Computed values

surface-hydroxylated m-HfO$_{2}$(001) (7.6 OH_br/nm²), F atom (in C4HF6; bonded to C, and to Hf of the surface) of reacted hexafluorobutadiene (turned into C4HF6 (with H from the slab, on Hf and O)), 0.95 nm⁻² coverage by r²SCAN ΔSCF on r²SCAN+rVV10 geometries (remark: its lab check passed, but had no case like this; other products may be lower) → F 1s BE (vs. E$_{vac}$ of the adsorbate-free surface, one-point calibration to experiment) 692.05 eV